{"formula": "Sr2H3I", "sg": "P-3m1", "xc": "HSE06", "calculated smallest valence-to-conduction band separation at the same k-point [eV]": 3.61, "calculated band-gap energy (incl. SOC) [eV]": 3.02}
{"formula": "defect chalcopyrite ZnGa2Te4", "xc": "HSE06", "calculated smallest valence-to-conduction band separation at the same k-point [eV]": 1.94, "experiment": "band gap 1.35 eV (defect chalcopyrite, 298 K)"}
{"formula": "CdAuSeCl", "sg": "C2/m", "xc": "HSE06", "calculated smallest valence-to-conduction band separation at the same k-point [eV]": 1.75}
{"formula": "Pb5Ti6O15(SeO3)2", "sg": "R-3m", "xc": "HSE06", "calculated smallest valence-to-conduction band separation at the same k-point [eV]": 3.00, "calculated band-gap energy (incl. SOC) [eV]": 2.93}
{"formula": "PdICl", "sg": "P21/c", "xc": "HSE06", "calculated smallest valence-to-conduction band separation at the same k-point [eV]": 1.95}
{"formula": "SrCdSn2O6", "sg": "R3", "xc": "HSE06", "calculated smallest valence-to-conduction band separation at the same k-point [eV]": 3.43, "ρ_calc [g/cm3]": 6.43}
{"formula": "TlCa2SbTe4", "sg": "Cmmm", "xc": "HSE06", "calculated smallest valence-to-conduction band separation at the same k-point [eV]": 0.72}
{"formula": "PdGe2Se4", "sg": "P2/m", "xc": "HSE06", "calculated smallest valence-to-conduction band separation at the same k-point [eV]": 1.66}
{"formula": "Os2Ge3", "sg": "Pbcn", "xc": "HSE06", "calculated smallest valence-to-conduction band separation at the same k-point [eV]": 1.28, "calculated band-gap energy (incl. SOC) [eV]": 1.19}
{"formula": "Cs4CdP2", "sg": "R-3m", "xc": "HSE06", "calculated smallest valence-to-conduction band separation at the same k-point [eV]": 1.73}
{"formula": "La2MgGeO6", "sg": "Fm-3m", "xc": "HSE06", "calculated smallest valence-to-conduction band separation at the same k-point [eV]": 4.72}
{"formula": "ordered Rb0.25K0.75Br", "sg": "Pm-3m", "xc": "HSE06", "calculated smallest valence-to-conduction band separation at the same k-point [eV]": 5.60}
{"formula": "NaRhSeS", "sg": "P3m1", "xc": "HSE06", "calculated smallest valence-to-conduction band separation at the same k-point [eV]": 2.06}
{"formula": "Li3PO2S2", "sg": "P21/c", "xc": "HSE06", "calculated smallest valence-to-conduction band separation at the same k-point [eV]": 5.01}
{"formula": "BaSrBiTaO6", "sg": "Pc", "xc": "HSE06", "calculated smallest valence-to-conduction band separation at the same k-point [eV]": 3.99, "calculated band-gap energy (incl. SOC) [eV]": 3.20, "ρ_calc [g/cm3]": 7.72, "energy relative to competing phases [meV/atom]": 46}
{"formula": "Zn2AsPSe6", "sg": "R3", "xc": "HSE06", "calculated smallest valence-to-conduction band separation at the same k-point [eV]": 2.08}
{"formula": "NaAuS2", "sg": "Amm2", "xc": "HSE06", "calculated smallest valence-to-conduction band separation at the same k-point [eV]": 1.72}
{"formula": "zinc-blende GaSb", "sg": "F-43m", "xc": "HSE06", "calculated smallest valence-to-conduction band separation at the same k-point [eV]": 0.87, "experiment": "band gap 0.75 eV (zincblende, 300 K)"}
{"formula": "Rb2Sr(TeO3)2", "sg": "P-3", "xc": "r2SCAN", "calculated smallest valence-to-conduction band separation at the same k-point [eV]": 4.24}
{"formula": "KNO2", "sg": "P21/c", "xc": "HSE06", "calculated smallest valence-to-conduction band separation at the same k-point [eV]": 4.56}
{"formula": "CdGeN2", "sg": "Pca21", "xc": "r2SCAN", "calculated smallest valence-to-conduction band separation at the same k-point [eV]": 1.38}
{"formula": "LiHF2", "sg": "Pnnm", "xc": "HSE06", "calculated smallest valence-to-conduction band separation at the same k-point [eV]": 10.90, "ρ_calc [g/cm3]": 2.37, "experiment": "LiHF2 (R-3m): density 2.22 g/cm³"}
{"formula": "LaThN2Br", "sg": "I4mm", "xc": "r²SCAN+rVV10", "calculated smallest valence-to-conduction band separation at the same k-point [eV]": 2.40}
{"formula": "ZnPt(CN)4", "sg": "P42/mcm", "xc": "HSE06", "calculated smallest valence-to-conduction band separation at the same k-point [eV]": 5.52}